## Hf6RuSn2 (P-62m)
r²SCAN results
magnetic moment: 0.0 μB per atom